According to PBEsol, FeCo$_{2}$Ni$_{4}$ (space group No. 166) has a V/N of 10 A^3/atom.
At the PW91 level, a (11$\bar{2}$0)-oriented film of In$_{2}$PAs (~10 Å thick ({110} of the parent cubic lattice), outermost In replaced by Sb) shows a D(E) averaged from about 0.2 eV below to about 0.2 eV above E$_{F}$ of 0.672 states/eV per atom.
At the PBE level, the (11-20) surface of PtSeTe (space group P3m1) (5.9 Å film) shows a D(E) averaged from about 0.2 eV below to about 0.2 eV above E$_{F}$ of 0.328 states/eV per atom.
According to PBEsol, the (010) surface plane of distrontium germanide (Sr$_{2}$Ge) (space group No. 62) (thickness t = 10.2 Å) has a nearest-neighbor distance averaged over all atoms of 3.108 Å, an extent of the slab's atomic coordinates along the surface normal of 8.539 Å and a min. internuclear distance of 3.050 Å.
At the PET-OMAD-S (machine-learned potential) level, HfZr$_{3}$Se$_{7}$S (space group No. 5) shows a transverse elastic wave velocity in the polycrystal of 2.428 km s⁻¹ and an elastic Debye temperature θ$_{D}$ of 274.4 K.
According to PBEsol, P substituting for N (site 1 of 3) in HfTi7N4 (space group Amm2) (1 in 8) has a D(E) averaged from about 0.4 eV below to about 0.4 eV above E$_{F}$ of 0.514 states/eV per atom.
According to r2SCAN+rVV10, the (110) surface plane of zinc-blende indium(III) antimonide (thickness t = 11.7 Å) has an ionization potential of 4.8 eV. In the lab, it shows an ionisation energy of 4.77 eV (single crystal, (110) face, photoelectric threshold).
According to PBEsol, the (010) surface of PdNiGeSi (space group P21/m) (6.9 Å film) has a work function φ of 4.7 eV.
According to PBE+D3(BJ), a two-dimensional structure of In$_{2}$SeS (space group No. 156) (1-layer) (remark: doubtful) has an ionization potential of 6.3 eV.
At the PBEsol level, P substituting for As (P$_{As}$) in Ni$_{2}$Zn$_{2}$SbAs (space group No. 99) (1 in every 4 substituted) shows a cell length c of 6.845 Å, an average bond length at the dopant site (5 nearest neighbors) of 2.329 Å and a relative change in volume per atom of 1.222 %.
At the SevenNet-0 (machine-learned potential) level, a neutral Nb vacancy (next to 4 As and 2 P) in Nb2AsP (space group Imm2) (under +2% of biaxial strain in the (001) plane ({001} on the underlying tetragonal axes), 36-atom cell, from the pure elements) shows a defect formation enthalpy ΔH$_{f}$ of 1.9 eV.
According to LDA, a neutral Sn interstitial (Sn$_{i}$) in α-tin (space group No. 227) (32-site supercell) has a D(E) averaged from about 0.4 eV below to about 0.4 eV above E$_{F}$ of 0.143 states/eV per atom.
At the vdW-DF-C09 level, the (11$\bar{2}$0) surface plane of Li$_{2}$TaNbO$_{6}$ (space group No. 148) (thickness t = 5.2 Å) shows an ionization potential of 6.8 eV.
According to PBEsol, F substituting for N (F$_{N}$) (site 3 of 5) in TaNb$_{4}$N$_{5}$ (space group No. 38) (doped with 20% fluorine) has a D(E) averaged from about 0.4 eV below to about 0.4 eV above E$_{F}$ of 0.312 states/eV per atom.
According to PBEsol, F substituting for O (F$_{O}$) (site 1 of 10) in Ta$_{3}$VO$_{10}$ (space group No. 6) (doped with 5% fluorine) has a length of lattice vector a of 3.845 Å, a unit cell dimension b of 3.854 Å, a cell length c of 12.69 Å, an average bond length at the dopant site (2 nearest neighbors) of 2.064 Å and a relative change in volume per atom of 0.811 %.
At the PBE+D3(BJ) level, the (11-20) surface of MgZnO2 (space group R3m) (8.1 Å film) shows an ionization potential of 5.6 eV.